Q: What does r²SCAN+rVV10 on r²SCAN geometries give for one impact of a neutral 25 eV Cl atom on fluorinated m-HfO2(-111) slab with F coverage of 18.3 nm⁻² (normal incidence aimed 1.14 Å from F and 1.30 Å from Hf, these being 1.0 Å above and 0.5 Å below the top respectively, slab at 0 K) (remark: not checked against measurements; one trajectory, not a mean; too near zero to tell its sign)?
A: The net impact-induced energy change after slab relaxation, counting departed species at rest and taking the unimpacted slab plus free projectile as zero is 0.03 eV.

Q: What does r²SCAN+rVV10 give for the etch step (*Ge)2(*GeH)Ge(OH) + HCl(g) → (*Ge)(*GeH)GeCl(OH) + *GeH (HCl breaking the Ge-Ge back bond) on (OH + H)/Ge(100)-(2×1) (one pair on each dimer, every OH on the same side of the row) (the Ge whose 2.45 Å bond is severed, initially bonded to O (1.80 Å) and Ge (2.44, 2.45, 2.52 Å), simulation cell of 1.28 nm²) (remark: this method missed its lab check on barriers; a higher saddle may lie on the way; a lower path may exist; the saddle covers only a later part of the step)?
A: The ΔE_TS vs. isolated reactants is 1.39 eV.

Task: estimate the r²SCAN on HSE06 geometries result for technetium substituting for titanium in rutile titanium(IV) oxide (P42/mnm, tetragonal) (charge -1, spin 1, about D2h symmetry, nucleus: O with 2 Ti at 1.87 to 1.94 Å and 1 Tc at 2.05 Å, 2.05 Å from the atom with the most spin, mean of 4 alike) (remark: in a test radical the isotropic part was over 25% off the all-electron value).
Answer: ¹⁷O Fermi contact term -2.83 MHz and anisotropic ¹⁷O hyperfine coupling constant b (A∥ = a + 2b) -2.51 MHz

Q: What does r²SCAN give for a fluorine interstitial defect in N2 Ta1 Ti1 (I41/amd, tetragonal) (another low-energy site, F coordinated by 2 Ti, 1 Ta and 4 N, host N displaced off its lattice sites, 0.78 Å from the nearest ideal N site) (remark: the real crystal is probably full of vacancies, unlike this ideal one)?
A: The energy quantum of the softest of the three localised fluorine vibrations with the host held fixed is 49 meV, the F vibrational energy ħω (middle of three modes, frozen host lattice) is 51 meV and the ħω_max of the three F modes (fixed host) is 58 meV.

Task: estimate the HISS result for a pair made of germanium substituting for silicon and tin substituting for silicon in α-quartz silicon(IV) oxide (N↑ − N↓ equivalent to 1 μB at q = -1 and 0 μB at q = -2) (remark: the same atoms are lower as another defect; this method missed its lab check).
Answer: ε(−1/−2) − E_v 7.28 eV and E_c − ε(−1/−2) 1.70 eV

Q: What does r²SCAN+rVV10 give for a C atom (bonded to 3 H and O; one of 4 alike) of intact adsorbed Ti(OMe)4 on hydroxylated α-Al2O3(0001) (15.3 bridging OH/nm²) (at a coverage of 0.73/nm²)?
A: The smallest bond length d(C–H) is 1.09 angstrom, the longest C–H bond length is 1.10 angstrom, the d_C-O is 1.41 angstrom and the height z (z = 0 at the top heavy atom of the adsorbate-free surface) is 3.0 angstrom.

Q: What does HSE give for B on Sb's site in Al4Sb3As (P-43m) (an ordered alloy) (remark: not converged with the cell's size; spin-orbit coupling matters here, and is left out)?
A: The ε(−1/−2) − E_v is 0.33 eV and the E_c − ε(−1/−2) is 1.09 eV.

Q: What does r²SCAN give for the recoil ejection of Br from the surface of initially bare Si(100), with buckled dimers (p(2×2)), then modified (added Br: 10.2 per nm²) (kick along the outward normal to the Br atom, which has 1 Br-Si bond to the surface and is outermost, 1.18 nm² cell at 0 K) (remark: Bader's method divides the host's own bonds unreliably)?
A: The average QTAIM charge of the Si atoms directly bonded to it before the impulse is 1.81 e.

Q: What does HSE06//r²SCAN+rVV10 give for initially bare rutile GeO2(110), after replacing 0.9 O per nm² by 2 Br each (1.07 nm² cell) (remark: sensitive to the slab's thickness)?
A: The change in the vacuum level from the unmodified surface, with potentials aligned deep in the slab is -0.08 eV.

Task: estimate the r²SCAN on HSE06 geometries result for a pair made of gallium substituting for aluminum and the nitrogen self-interstitial in 2H-aluminium nitride (charge +1, spin 1, about Cs symmetry, nucleus: Al with 4 N at 1.84 to 1.88 Å, 2.62 Å from the atom with the most spin, mean of 2 alike).
Answer: ²⁷Al quadrupolar coupling constant 12.3 MHz and integrated spin magnetization in the atom's Voronoi volume 0.026 electrons

Q: What does RPBE//rev-vdW-DF2 give for the reaction Co(tmeda)(C2H5)Cl* → Co(tmeda)(C2H4)Cl* + H* on Co(0001) (tmeda: tetramethylethylenediamine) (remark: the barrier may be far too high, as the path may not begin at the reactant's lowest pose; further bonds break past the saddle)?
A: The E_a from the adsorbed reactant is 2.00 eV.

Q: What does rev-vdW-DF2//r²SCAN+rVV10 give for the removal of one surface atom as NbBr5(g) on initially bare Nb(110), after adsorbing 9.8 Br per nm² (0.92 nm² cell) (remark: not checked against measurements; an upper bound)?
A: The energy of removal at the most favourable site found, using surface ligands where any are needed is 6.16 eV.

Q: What does RPBE//rev-vdW-DF2 give for loss of one I from adsorbed SiIOC(CH3)(CHC(CH3)(O)) to adsorbed SiOC(CH3)(CHC(CH3)(O)) plus adsorbed I on Ni/Si-terminated NiSi(010) in the b < a < c setting (remark: not checked against measurements)?
A: The reaction energy with each species adsorbed separately is -0.13 eV.

Task: estimate the r²SCAN with half a core hole result for an O atom (neighbours Ga at 1.93 Å (which has 5 O), Zn at 1.98 Å (4 O), In at 2.25 Å (5 O), In at 2.37 Å (5 O); 2.55 Å from the defect) at an O vacancy (charge 0; the missing O was bonded to 1 In, 1 Ga and 1 Zn; nearest metals Ga at 1.4 Å, In at 1.8 Å, Zn at 2.0 Å, In at 3.6 Å and In at 3.8 Å) in non-crystalline In–Ga–Zn oxide with [In]:[Ga]:[Zn] = 2:1:1 (smeared by 1 eV, energy axis anchored to the peak position measured for ZnO) (remark: such values missed their lab check; a learned potential made the glass).
Answer: rising-edge energy at 0.25 Mb in the O K-edge absorption spectrum 531.33 eV, center of gravity of the O K-edge absorption from 528 to 548 eV 538.68 eV, energy position of peak 1 of 3 in the O K-edge X-ray absorption near-edge structure 533.4 eV, hν at the 2nd of 3 O K-edge absorption maxima 536.6 eV and E_peak (O K-edge absorption, peak 3 of 3) 540.0 eV

Task: estimate the optB88-vdW on rev-vdW-DF2 geometries result for an ordered monolayer of the carboxylic acid C7H6O2 (R-COOH → RCOO* + H*, R = phenyl, H* on a surface anion) on unpassivated (110) face of rutile-structured SnO2 (4.66 molecules/nm², 2 per cell) (remark: not checked against measurements; sensitive to the slab's thickness).
Answer: monolayer formation energy per molecule from the uncoated substrate and the vapor (negative values favorable) -2.50 eV

Task: estimate the rev-vdW-DF2 result for an ordered monolayer of the carboxylic acid C13H23F3O2 (R-COOH → RCOO* + ½ H2, R = 12,12,12-trifluorododecyl) on pristine (111) facet of Au (remark: not checked against measurements; without the herringbone reconstruction; a small difference, which magnifies errors).
Answer: ΔE per added molecule (3.43 → 3.92 molecules/nm², ΔE < 0 favorable) -0.4 eV and ΔE per added molecule (3.92 → 4.58 molecules/nm², ΔE < 0 favorable) -1.1 eV

Q: What does r²SCAN give for an O atom (bonded to 1 In, 1 Ga and 2 Zn; 3.61 Å from the defect) at interstitial H (charge +1; as a hydroxyl; nearest metals Zn at 2.4 Å, Zn at 2.5 Å, In at 2.6 Å, Ga at 2.6 Å and Ga at 2.8 Å) in amorphous In-Ga-Zn oxide (In:Ga:Zn = 4:1:1) (remark: such values missed their lab check; a learned potential made the glass)?
A: The ¹⁷O quadrupole coupling C_Q (eQV_zz/h) is -2.88 MHz and the asymmetry η_Q of the quadrupole coupling tensor is 0.87.

Q: What does r²SCAN on HSE06 geometries give for silver substituting for indium in bixbyite diindium trioxide (Ia-3, cubic) (charge -1, spin 1/2, on the In site with 6 O at a mean 2.19 Å, about C2 symmetry, nucleus: In with 6 O at 2.09 to 2.22 Å, 3.43 Å from the atom with the most spin, mean of 2 alike)?
A: The C_Q(¹¹⁵In) is 142 MHz and the integrated spin magnetization in the atom's Voronoi volume is -0.001 electrons.

Q: What does GGA-PBEsol give for the band of the wag of NH2 bonded to Hf and Si (one mode per cell) at the reacting site after the step N-Hf(NH2)(NEtMe)2* + NH3 → N-Hf(NH2)2(NEtMe)* + HNEtMe (earlier: Hf(NEtMe)4 binds at N-H and loses NEtMe as HNEtMe, then NH3 replaces the grafted group's NEtMe with NH2, releasing HNEtMe) on (0001) surface of β-Si3N4 bearing 6.0 NH2 and 6.0 NH per square nanometer (cell area 1.5 nm²) (remark: such values missed their lab check in r2SCAN+rVV10; the product may have lower forms)?
A: The harmonic normal-mode frequency is 786 cm^-1.

Task: estimate the optB88-vdW//rev-vdW-DF2 result for the reaction Rh(CH2CHCHCH2)(Cp)* → Rh(CH2CHCCH2)(Cp)* + H* on Rh(111) precovered with 7.6 CO per nm² (surface cell area 1.57 nm²) (remark: the same calculation in rev-vdW-DF2 missed its lab check on clean surfaces' barriers; an adsorbate's ring lies on the surface, and has nearly left its metal).
Answer: E_a from the adsorbed reactant 1.36 eV

Q: What does HSE06 ΔSCF on r²SCAN+rVV10 geometries give for an N atom (in NH4, which has no bond to the surface; bonded to 4 H; donating 3 H bonds to S) of reacted NH3 (turned into NH4 (with H from the slab, with no bond to the surface)) on cubic (zinc-blende) ZnS(110) with a 1:1 H2S:top-layer Zn ratio, one third of the H2S split to SH + H (at a coverage of 0.82/nm²) (remark: its lab check passed, but had no case like this; the surface is metastable, as it has a lower form; other products may be lower)?
A: The N 1s core ionization energy (relative to the vacuum level of the surface with no adsorbate, calibrated using one experimental peak) is 407.21 eV.

Task: estimate the LAK on r²SCAN geometries result for a Zn atom (with a share of the trapped electrons; neighbours O at 1.96, 2.07 and 2.07 Å; nearest metal Zn at 2.75 Å; 1.81 Å from the defect) at an O vacancy with one H 3.3 Å away (charge -1; as H on metal; the missing O was bonded to 2 In and 2 Zn; the metals nearest to the vacant site are In at 1.6 Å, Zn at 1.8 Å, Zn at 2.0 Å, Zn at 2.3 Å and Zn at 3.6 Å) in amorphous In-Ga-Zn oxide (In:Ga:Zn = 5:1:6) (remark: such values missed their lab check; a learned potential made the glass; it may ionize in a larger cell; metals trap two of the electrons, and in HSE06 such forms are almost never as stable as charge +1).
Answer: nuclear quadrupole coupling constant C_Q of ⁶⁷Zn -15.9 MHz and asymmetry η_Q of the quadrupole coupling tensor 0.54

Task: estimate the r²SCAN ΔSCF on HSE06 geometries result for an O atom (bonded to 3 Si at 1.73 to 1.84 Å; 4.6 Å from the defect's centre; 0.7 Å into the amorphous Si4O5N2 from the interface) at an O vacancy (charge +1; spin moment 1 μB; 4.7 Å into the amorphous Si4O5N2 from the interface) in a stack of Si4O5N2-covered Si(001) (remark: atoms' shifts narrowly missed their lab check; one small model of the interface; the mean of any spin-split line; atoms move off their sites; a bond of the stack has broken).
Answer: O 1s binding energy shift relative to the average inside the defect-free amorphous Si4O5N2 1.57 eV

Q: What does r²SCAN-D4/SMD//B3LYP-D4 give for the aqueous cleavage of the Si-O bond of Si(OH)2F-OSi(OH)3 (a cluster model of SiO2) by HF (no further explicit waters, etchant at 1 mol/L, associative path) (remark: this method missed its lab check; the change with temperature is unreliable)?
A: The log10 of the Eyring rate constant per bond (s⁻¹) at 80 °C and 1 M etchant is -0.5.

Q: What does rev-vdW-DF2 give for the reaction MoO2Cl2* → MoOCl2* + O* on Si-terminated tetragonal MoSi2(112) precovered with 5.6 I per nm² (1.24 nm² cell) (remark: this method missed its lab check on clean surfaces' barriers; the surface itself rearranges; the layer rearranges into a higher form than its reference, and a lower one may exist; the search may have missed a lower arrangement of the layer)?
A: The E_a from the adsorbed reactant is 0.59 eV, the E_TS − E(gas-phase reactant) is -1.09 eV and the TS energy shift, covered minus clean surface, gas-referenced is 1.48 eV.

Task: estimate the rev-vdW-DF2 result for Co(CH2CHCH2)(CO)3 adsorbed on Co/Si-terminated CoSi(100) precovered with 5.1 I per nm² (1.56 nm² cell) (remark: this method missed its lab check on clean surfaces).
Answer: energy of adsorption (negative = exothermic) -0.38 eV

Task: estimate the CCSD(T)//ωB97X-D3(BJ) result for the gas-phase dissociative ionization e⁻ + GaMe2(nBu) → GaMe2 + nBu⁺ (rearranged) + 2 e⁻ (remark: not checked against measurements).
Answer: thermodynamic energy threshold E_thr at 0 K 10.28 eV

Task: estimate the ωB97M-V//ωB97X-D3(BJ) result for the gas-phase dissociation MnCp(C2Me2)(CO)⁻ → MnCp(C2Me2)⁻ + CO (C2Me2: 2-butyne) (remark: not checked against measurements; far from the other functionals; a ground state's spin is unsure; spin-contaminated).
Answer: fragmentation energy at 0 K 0.84 eV

Q: What does rev-vdW-DF2 give for the reaction WH2Cp2* → WHCp2* + H* on W(110) (remark: it probably has a faster way to split)?
A: The TS imaginary mode frequency with a frozen slab (absolute value) is 476 cm^-1, the net Bader charge of the adsorbate at the transition state is -1.54 e and the zero-point vibrational energy correction to the forward reaction barrier is -0.09 eV.

Task: estimate the r²SCAN+rVV10//rev-vdW-DF2 result for Ni(CH2CHCH2)2/Si-terminated NiSi2(111) with an Ni precoverage of 15.6 nm⁻² (surface cell area 1.15 nm²) (remark: the same calculation in rev-vdW-DF2 missed its lab check on clean surfaces; an adsorbed state may be short-lived).
Answer: energy of adsorption (negative = exothermic) -2.79 eV

Q: What does r²SCAN give for a freestanding 0.56 nm (100) film of palladium monosilicide (Pnma, orthorhombic) (atomic layers: 8, termination: Si on Pd (both surfaces), as-cut outer layer spacing: 0.97 Å)?
A: The relaxed interlayer spacing d_1,2 (layers numbered from the top) is 0.887 angstrom, the relaxed interlayer distance between layers 2 and 3 from the top (negative because their order is reversed) is -0.088 angstrom and the relaxed interlayer spacing d_3,4 (layers numbered from the top) is 1.044 angstrom.

Task: estimate the r²SCAN+rVV10 result for the reaction P-O + HBr → P-Br + H-O of one molecule with one P-O bond in BPSG with an atomic ratio B:P:Si = 3:2:14 (modeled as Si28B6P4O75) (local environment of one typical 1.56 Å bond: 4 O around the attacked P, 1 P and 1 Si around the departing O, with a 143° bond angle at the latter) (remark: not checked against measurements; the glass is a bond-switching model; includes a lasting rearrangement of the glass).
Answer: energy of the pre-reaction complex relative to the gas-phase molecule and the bare glass -0.42 eV